Compound	Space group	Method	Result
Ba$_2$Ca$_2$Bi$_2$S	I4/mmm, #139	r2SCAN+SOC	energy separation of the spin-split valence bands 0.00 meV; k-linear spin-splitting coefficient of the valence band 0.00 eV Å; spin-orbit-induced spin splitting in the conduction band 0.00 meV; spin-splitting parameter α of the conduction band 0.00 eV Å
Sr$_6$TeSe$_3$S$_2$	C2/m, #12	r2SCAN+SOC	energy separation of the spin-split valence bands 0.00 meV; k-linear spin-splitting coefficient of the valence band 0.00 eV Å; spin-orbit-induced spin splitting in the conduction band 0.00 meV; spin-splitting parameter α of the conduction band 0.00 eV Å
Tl$_2$CaThTe$_4$	P2/m, #10	r2SCAN+SOC	energy separation of the spin-split valence bands 0.00 meV; k-linear spin-splitting coefficient of the valence band 0.00 eV Å; spin-orbit-induced spin splitting in the conduction band 0.00 meV; spin-splitting parameter α of the conduction band 0.00 eV Å
Ga$_3$HfBr$_7$	Cm, #8	r2SCAN+SOC	energy separation of the spin-split valence bands 19 meV; spin-orbit-induced spin splitting in the conduction band 80 meV
C$_{25}$H$_{27}$N$_3$O$_4$	P1, #1	r2SCAN+SOC	energy separation of the spin-split valence bands 0.00 meV; spin-orbit-induced spin splitting in the conduction band 0.00 meV
C$_{14}$H$_{22}$O$_4$	P2$_1$, #4	r2SCAN+SOC	energy separation of the spin-split valence bands 2 meV; spin-orbit-induced spin splitting in the conduction band 0.00 meV
Ba$_3$AsP	P2$_1$/c, #14	r2SCAN+SOC	energy separation of the spin-split valence bands 0.00 meV; k-linear spin-splitting coefficient of the valence band 0.00 eV Å; spin-orbit-induced spin splitting in the conduction band 0.00 meV; spin-splitting parameter α of the conduction band 0.00 eV Å
Ba9La2S12	C2/m	r2SCAN+SOC	energy separation of the spin-split valence bands 0.00 meV; k-linear spin-splitting coefficient of the valence band 0.00 eV Å; spin-orbit-induced spin splitting in the conduction band 0.00 meV; spin-splitting parameter α of the conduction band 0.00 eV Å
SrCa$_2$SnS$_4$	P2/m, #10	r2SCAN+SOC	energy separation of the spin-split valence bands 0.00 meV; k-linear spin-splitting coefficient of the valence band 0.00 eV Å; spin-orbit-induced spin splitting in the conduction band 0.00 meV; spin-splitting parameter α of the conduction band 0.00 eV Å
Ca$_{10}$(PO$_4$)$_6$S	P$\bar{3}$, #147	r2SCAN+SOC	energy separation of the spin-split valence bands 0.00 meV; k-linear spin-splitting coefficient of the valence band 0.00 eV Å; spin-orbit-induced spin splitting in the conduction band 0.00 meV; spin-splitting parameter α of the conduction band 0.00 eV Å
K$_2$CuCl$_3$ (potassium trichlorocuprate(I))	Pnma, #62	r2SCAN+SOC	energy separation of the spin-split valence bands 0.00 meV; k-linear spin-splitting coefficient of the valence band 0.00 eV Å; spin-orbit-induced spin splitting in the conduction band 0.00 meV; spin-splitting parameter α of the conduction band 0.00 eV Å
TlNbOI4	C2	r2SCAN+SOC	energy separation of the spin-split valence bands 8 meV; k-linear spin-splitting coefficient of the valence band 0.24 eV Å; spin-orbit-induced spin splitting in the conduction band 1 meV; spin-splitting parameter α of the conduction band 0.10 eV Å
Rb$_2$HgZr$_3$O$_8$	R3m, #160	r2SCAN+SOC	energy separation of the spin-split valence bands 0.00 meV; spin-orbit-induced spin splitting in the conduction band 0.00 meV; spin-splitting parameter α of the conduction band 0.05 eV Å
Y$_2$(SO$_4$)$_3$ (diyttrium trisulfate)	C2/c, #15	r2SCAN+SOC	energy separation of the spin-split valence bands 0.00 meV; k-linear spin-splitting coefficient of the valence band 0.00 eV Å; spin-orbit-induced spin splitting in the conduction band 0.00 meV; spin-splitting parameter α of the conduction band 0.00 eV Å
CsSbO3	R-3	r2SCAN+SOC	energy separation of the spin-split valence bands 0.00 meV; k-linear spin-splitting coefficient of the valence band 0.00 eV Å; spin-orbit-induced spin splitting in the conduction band 0.00 meV; spin-splitting parameter α of the conduction band 0.00 eV Å
BaCaMgSbP	Cmc21	r2SCAN+SOC	energy separation of the spin-split valence bands 27 meV; k-linear spin-splitting coefficient of the valence band 0.68 eV Å; spin-orbit-induced spin splitting in the conduction band 0.00 meV
CdHF	Fmmm	r2SCAN+SOC	energy separation of the spin-split valence bands 0.00 meV; k-linear spin-splitting coefficient of the valence band 0.00 eV Å; spin-orbit-induced spin splitting in the conduction band 0.00 meV; spin-splitting parameter α of the conduction band 0.00 eV Å
C$_{10}$H$_6$CdN$_{12}$	I4$_1$/amd, #141	r2SCAN+SOC	energy separation of the spin-split valence bands 0.00 meV; k-linear spin-splitting coefficient of the valence band 0.00 eV Å; spin-orbit-induced spin splitting in the conduction band 0.00 meV; spin-splitting parameter α of the conduction band 0.00 eV Å
YAg2Cl5	C2/c	r2SCAN+SOC	energy separation of the spin-split valence bands 0.00 meV; k-linear spin-splitting coefficient of the valence band 0.00 eV Å; spin-orbit-induced spin splitting in the conduction band 0.00 meV; spin-splitting parameter α of the conduction band 0.00 eV Å
K$_2$Ca$_2$AsP	P4mm, #99	r2SCAN+SOC	energy separation of the spin-split valence bands 0.00 meV; k-linear spin-splitting coefficient of the valence band 0.07 eV Å; spin-orbit-induced spin splitting in the conduction band 0.00 meV
Na$_5$LiCl$_6$	C2/m, #12	r2SCAN+SOC	energy separation of the spin-split valence bands 0.00 meV; k-linear spin-splitting coefficient of the valence band 0.00 eV Å; spin-orbit-induced spin splitting in the conduction band 0.00 meV; spin-splitting parameter α of the conduction band 0.00 eV Å
RbSiAsS4	P21/m	r2SCAN+SOC	energy separation of the spin-split valence bands 0.00 meV; k-linear spin-splitting coefficient of the valence band 0.00 eV Å; spin-orbit-induced spin splitting in the conduction band 0.00 meV; spin-splitting parameter α of the conduction band 0.00 eV Å
Ac$_4$O$_4$Se$_3$	Amm2, #38	r2SCAN+SOC	energy separation of the spin-split valence bands 22 meV; spin-orbit-induced spin splitting in the conduction band 2 meV; spin-splitting parameter α of the conduction band 0.17 eV Å
Na$_2$HgOBr$_2$	Cmcm, #63	r2SCAN+SOC	energy separation of the spin-split valence bands 0.00 meV; k-linear spin-splitting coefficient of the valence band 0.00 eV Å; spin-orbit-induced spin splitting in the conduction band 0.00 meV; spin-splitting parameter α of the conduction band 0.00 eV Å
C$_{10}$H$_6$OS$_2$	P2$_1$2$_1$2$_1$, #19	r2SCAN+SOC	energy separation of the spin-split valence bands 0.00 meV; spin-orbit-induced spin splitting in the conduction band 1 meV
C$_{10}$H$_8$F$_3$LiN$_4$O	P$\bar{1}$, #2	r2SCAN+SOC	energy separation of the spin-split valence bands 0.00 meV; k-linear spin-splitting coefficient of the valence band 0.00 eV Å; spin-orbit-induced spin splitting in the conduction band 0.00 meV; spin-splitting parameter α of the conduction band 0.00 eV Å
K$_2$CuMgBr$_5$	Cmc2$_1$, #36	r2SCAN+SOC	energy separation of the spin-split valence bands 20 meV; k-linear spin-splitting coefficient of the valence band 0.24 eV Å; spin-orbit-induced spin splitting in the conduction band 0.00 meV
TeSe$_2$	P2$_1$/c, #14	r2SCAN+SOC	energy separation of the spin-split valence bands 0.00 meV; k-linear spin-splitting coefficient of the valence band 0.00 eV Å; spin-orbit-induced spin splitting in the conduction band 0.00 meV; spin-splitting parameter α of the conduction band 0.00 eV Å
Ba$_3$ScIrO$_6$	R$\bar{3}$c, #167	r2SCAN+SOC	energy separation of the spin-split valence bands 0.00 meV; k-linear spin-splitting coefficient of the valence band 0.00 eV Å; spin-orbit-induced spin splitting in the conduction band 0.00 meV; spin-splitting parameter α of the conduction band 0.00 eV Å
KSrVO$_4$ (potassium strontium orthovanadate)	P2$_1$2$_1$2$_1$, #19	r2SCAN+SOC	energy separation of the spin-split valence bands 0.00 meV; spin-orbit-induced spin splitting in the conduction band 0.00 meV
NaCu2AsS4	I-42m	r2SCAN+SOC	energy separation of the spin-split valence bands 10 meV; k-linear spin-splitting coefficient of the valence band 0.16 eV Å; spin-orbit-induced spin splitting in the conduction band 0.00 meV
RbUSbO$_6$	Imma, #74	r2SCAN+SOC	energy separation of the spin-split valence bands 0.00 meV; k-linear spin-splitting coefficient of the valence band 0.00 eV Å; spin-orbit-induced spin splitting in the conduction band 0.00 meV; spin-splitting parameter α of the conduction band 0.00 eV Å